First-principles data

Crystal  Symmetry  Functional  Result
Ca3Al2As4  Pnnm  r2SCAN  r.m.s. amplitude of vibration of arsenic parallel to the a axis at 298 K 0.104 angstrom; rms displacement of As along the b axis at 298 K 0.084 angstrom; rms displacement of As along c at 298 K 0.082 angstrom
La3AlVS7  P6_3  r2SCAN  rms displacement of S along c at 298 K 0.094 angstrom; S RMS displacement ⊥ c at 298 K 0.092 angstrom
KZn2(BO3)Cl2  R32  r2SCAN  rms displacement of O along c at 298 K 0.192 angstrom; O RMS displacement ⊥ c at 298 K 0.092 angstrom; rms displacement of Cl along c at 298 K 0.146 angstrom; Cl RMS displacement ⊥ c at 298 K 0.198 angstrom
Zr2Pd2GaSb  I-42d  r2SCAN  rms displacement of Zr along c at 298 K 0.068 angstrom; Zr RMS displacement ⊥ c at 298 K 0.069 angstrom; rms displacement of Pd along c at 298 K 0.072 angstrom; Pd RMS displacement ⊥ c at 298 K 0.072 angstrom; rms displacement of Ga along c at 298 K 0.076 angstrom; Ga RMS displacement ⊥ c at 298 K 0.080 angstrom
NaGe2VO6  C2/c  r2SCAN+U  r.m.s. amplitude of vibration of sodium parallel to the a axis at 298 K 0.123 angstrom; rms displacement of Na along the b axis at 298 K 0.100 angstrom; rms displacement of Na along c at 298 K 0.112 angstrom; r.m.s. amplitude of vibration of germanium parallel to the a axis at 298 K 0.063 angstrom; rms displacement of Ge along the b axis at 298 K 0.069 angstrom; rms displacement of Ge along c at 298 K 0.067 angstrom
BiIn2Se4  P4/nnc  r2SCAN+rVV10  rms displacement of Bi along c at 298 K 0.124 angstrom; Bi RMS displacement ⊥ c at 298 K 0.125 angstrom; rms displacement of In along c at 298 K 0.098 angstrom; In RMS displacement ⊥ c at 298 K 0.146 angstrom; rms displacement of Se along c at 298 K 0.128 angstrom; Se RMS displacement ⊥ c at 298 K 0.125 angstrom
Rb2P2S6  Immm  r2SCAN+rVV10  r.m.s. amplitude of vibration of sulfur parallel to the a axis at 298 K 0.156 angstrom; rms displacement of S along the b axis at 298 K 0.173 angstrom; rms displacement of S along c at 298 K 0.153 angstrom
Ni2MnGa  I4/mmm  r2SCAN  rms displacement of Ni along c at 298 K 0.080 angstrom; Ni RMS displacement ⊥ c at 298 K 0.072 angstrom; rms displacement of Mn along c at 298 K 0.075 angstrom; Mn RMS displacement ⊥ c at 298 K 0.069 angstrom; rms displacement of Ga along c at 298 K 0.078 angstrom; Ga RMS displacement ⊥ c at 298 K 0.069 angstrom
Sr2ZnZrS5  Cmc2_1  r2SCAN  r.m.s. amplitude of vibration of strontium parallel to the a axis at 298 K 0.088 angstrom; rms displacement of Sr along the b axis at 298 K 0.113 angstrom; rms displacement of Sr along c at 298 K 0.125 angstrom; r.m.s. amplitude of vibration of zinc parallel to the a axis at 298 K 0.103 angstrom; rms displacement of Zn along the b axis at 298 K 0.145 angstrom; rms displacement of Zn along c at 298 K 0.114 angstrom
InAlSb2  R3m  r2SCAN+rVV10  rms displacement of In along c at 298 K 0.118 angstrom; In RMS displacement ⊥ c at 298 K 0.124 angstrom; rms displacement of Al along c at 298 K 0.112 angstrom; Al RMS displacement ⊥ c at 298 K 0.111 angstrom; rms displacement of Sb along c at 298 K 0.107 angstrom; Sb RMS displacement ⊥ c at 298 K 0.109 angstrom
Sb8Se9S3  P-1  r2SCAN+rVV10  r.m.s. amplitude of vibration of sulfur parallel to the a axis at 298 K 0.117 angstrom; rms displacement of S along the b axis at 298 K 0.131 angstrom; rms displacement of S along c at 298 K 0.130 angstrom
Ruddlesden–Popper Ba3Sn2O7  -  r2SCAN  rms displacement of Ba along c at 298 K 0.072 angstrom; Ba RMS displacement ⊥ c at 298 K 0.080 angstrom; rms displacement of Sn along c at 298 K 0.057 angstrom; Sn RMS displacement ⊥ c at 298 K 0.053 angstrom; rms displacement of O along c at 298 K 0.090 angstrom; O RMS displacement ⊥ c at 298 K 0.093 angstrom
dipotassium nickel tetrafluoride  I4/mmm  r2SCAN+U  rms displacement of K along c at 298 K 0.106 angstrom; K RMS displacement ⊥ c at 298 K 0.125 angstrom; rms displacement of Ni along c at 298 K 0.088 angstrom; Ni RMS displacement ⊥ c at 298 K 0.076 angstrom; rms displacement of F along c at 298 K 0.116 angstrom; F RMS displacement ⊥ c at 298 K 0.121 angstrom
double perovskite Sr2EuRuO6  -  r2SCAN  r.m.s. amplitude of vibration of ruthenium parallel to the a axis at 298 K 0.058 angstrom; rms displacement of Ru along the b axis at 298 K 0.056 angstrom; rms displacement of Ru along c at 298 K 0.057 angstrom; r.m.s. amplitude of vibration of oxygen parallel to the a axis at 298 K 0.092 angstrom; rms displacement of O along the b axis at 298 K 0.094 angstrom; rms displacement of O along c at 298 K 0.092 angstrom
Ba2PaO4  Pbam  r2SCAN  r.m.s. amplitude of vibration of oxygen parallel to the a axis at 298 K 0.095 angstrom; rms displacement of O along the b axis at 298 K 0.102 angstrom; rms displacement of O along c at 298 K 0.094 angstrom
Rb5TlCl6  C2/m  r2SCAN+rVV10  r.m.s. amplitude of vibration of rubidium parallel to the a axis at 298 K 0.167 angstrom; rms displacement of Rb along the b axis at 298 K 0.168 angstrom; rms displacement of Rb along c at 298 K 0.168 angstrom; r.m.s. amplitude of vibration of thallium parallel to the a axis at 298 K 0.175 angstrom; rms displacement of Tl along the b axis at 298 K 0.176 angstrom; rms displacement of Tl along c at 298 K 0.175 angstrom
gamma2-Mn5Al8  R3m  r2SCAN  rms displacement of Mn along c at 298 K 0.071 angstrom; Mn RMS displacement ⊥ c at 298 K 0.078 angstrom; rms displacement of Al along c at 298 K 0.089 angstrom; Al RMS displacement ⊥ c at 298 K 0.088 angstrom
FeScIrO6  P-31c  r2SCAN+U  rms displacement of Fe along c at 298 K 0.071 angstrom; Fe RMS displacement ⊥ c at 298 K 0.071 angstrom; rms displacement of Sc along c at 298 K 0.090 angstrom; Sc RMS displacement ⊥ c at 298 K 0.061 angstrom; rms displacement of Ir along c at 298 K 0.056 angstrom; Ir RMS displacement ⊥ c at 298 K 0.049 angstrom
Ca3Cu2Zn2As4  P-3m1  r2SCAN  rms displacement of As along c at 298 K 0.097 angstrom; As RMS displacement ⊥ c at 298 K 0.082 angstrom
TaSbF10  P-1  r2SCAN+rVV10  r.m.s. amplitude of vibration of fluorine parallel to the a axis at 298 K 0.157 angstrom; rms displacement of F along the b axis at 298 K 0.155 angstrom; rms displacement of F along c at 298 K 0.160 angstrom
CaAg2MgF6  P21/c  r2SCAN  r.m.s. amplitude of vibration of magnesium parallel to the a axis at 298 K 0.090 angstrom; rms displacement of Mg along the b axis at 298 K 0.089 angstrom; rms displacement of Mg along c at 298 K 0.090 angstrom; r.m.s. amplitude of vibration of fluorine parallel to the a axis at 298 K 0.133 angstrom; rms displacement of F along the b axis at 298 K 0.141 angstrom; rms displacement of F along c at 298 K 0.137 angstrom
aluminum orthoniobate  P2/c  r2SCAN  r.m.s. amplitude of vibration of aluminum parallel to the a axis at 298 K 0.062 angstrom; rms displacement of Al along the b axis at 298 K 0.064 angstrom; rms displacement of Al along c at 298 K 0.059 angstrom; r.m.s. amplitude of vibration of niobium parallel to the a axis at 298 K 0.059 angstrom; rms displacement of Nb along the b axis at 298 K 0.059 angstrom; rms displacement of Nb along c at 298 K 0.053 angstrom
alpha-tin difluoride  -  r2SCAN  r.m.s. amplitude of vibration of tin parallel to the a axis at 298 K 0.145 angstrom; rms displacement of Sn along the b axis at 298 K 0.144 angstrom; rms displacement of Sn along c at 298 K 0.161 angstrom; r.m.s. amplitude of vibration of fluorine parallel to the a axis at 298 K 0.177 angstrom; rms displacement of F along the b axis at 298 K 0.206 angstrom; rms displacement of F along c at 298 K 0.194 angstrom
BaSnOTe  Pnma  r2SCAN+rVV10  r.m.s. amplitude of vibration of barium parallel to the a axis at 298 K 0.116 angstrom; rms displacement of Ba along the b axis at 298 K 0.097 angstrom; rms displacement of Ba along c at 298 K 0.103 angstrom; r.m.s. amplitude of vibration of tin parallel to the a axis at 298 K 0.123 angstrom; rms displacement of Sn along the b axis at 298 K 0.114 angstrom; rms displacement of Sn along c at 298 K 0.110 angstrom
BaNi2S4  P2_1/m  r2SCAN  r.m.s. amplitude of vibration of barium parallel to the a axis at 298 K 0.099 angstrom; rms displacement of Ba along the b axis at 298 K 0.104 angstrom; rms displacement of Ba along c at 298 K 0.106 angstrom; r.m.s. amplitude of vibration of nickel parallel to the a axis at 298 K 0.080 angstrom; rms displacement of Ni along the b axis at 298 K 0.080 angstrom; rms displacement of Ni along c at 298 K 0.096 angstrom
BaY2ZnO5  Pnma  r2SCAN  r.m.s. amplitude of vibration of barium parallel to the a axis at 298 K 0.084 angstrom; rms displacement of Ba along the b axis at 298 K 0.082 angstrom; rms displacement of Ba along c at 298 K 0.093 angstrom; r.m.s. amplitude of vibration of yttrium parallel to the a axis at 298 K 0.061 angstrom; rms displacement of Y along the b axis at 298 K 0.064 angstrom; rms displacement of Y along c at 298 K 0.064 angstrom
SrLaON  Pmma  r2SCAN  r.m.s. amplitude of vibration of strontium parallel to the a axis at 298 K 0.080 angstrom; rms displacement of Sr along the b axis at 298 K 0.087 angstrom; rms displacement of Sr along c at 298 K 0.094 angstrom; r.m.s. amplitude of vibration of lanthanum parallel to the a axis at 298 K 0.077 angstrom; rms displacement of La along the b axis at 298 K 0.082 angstrom; rms displacement of La along c at 298 K 0.090 angstrom
BaFe2(P2O7)F2  Pmmn  r2SCAN+U  r.m.s. amplitude of vibration of fluorine parallel to the a axis at 298 K 0.118 angstrom; rms displacement of F along the b axis at 298 K 0.113 angstrom; rms displacement of F along c at 298 K 0.113 angstrom
lanthanum oxide nitrate  Pcca  r2SCAN+rVV10  r.m.s. amplitude of vibration of lanthanum parallel to the a axis at 298 K 0.072 angstrom; rms displacement of La along the b axis at 298 K 0.093 angstrom; rms displacement of La along c at 298 K 0.072 angstrom; r.m.s. amplitude of vibration of nitrogen parallel to the a axis at 298 K 0.115 angstrom; rms displacement of N along the b axis at 298 K 0.093 angstrom; rms displacement of N along c at 298 K 0.124 angstrom
AgCuPdF6  P4_2nm  r2SCAN  rms displacement of F along c at 298 K 0.125 angstrom; F RMS displacement ⊥ c at 298 K 0.139 angstrom
zinc tungsten oxide  C2/c  r2SCAN+rVV10  r.m.s. amplitude of vibration of oxygen parallel to the a axis at 298 K 0.086 angstrom; rms displacement of O along the b axis at 298 K 0.095 angstrom; rms displacement of O along c at 298 K 0.090 angstrom
Mg14CoFeO16  P4/mmm  r2SCAN+U  rms displacement of O along c at 298 K 0.064 angstrom; O RMS displacement ⊥ c at 298 K 0.064 angstrom